Crystal & Space group & Functional & Shear modulus (Hill average) [GPa] & Young's modulus (Hill average) [GPa] & Poisson's ratio (Hill average) & Longitudinal speed of sound in a polycrystal [km/s] & Transverse speed of sound in a polycrystal [km/s] & Elastic Debye temperature [K] \\
\hline
Na$_2$PtS$_2$ & No. 71 & PET-OMAD-S (machine-learned potential) & 11.04 & 30.42 & 0.378 & 3.303 & 1.464 & 182.2 \\